First-principles data

monoclinic LuZrPt$_4$ (space group C2/m, No. 12) by DFT-PBEsol (remark: doubtful: it includes the strain energy of another functional's geometry) -> formation energy -0.92 eV/atom
orthorhombic Ga$_3$Al$_2$AsSb$_4$ (space group Imm2, No. 44) by SevenNet-0 (machine-learned potential) -> formation energy -0.20 eV/atom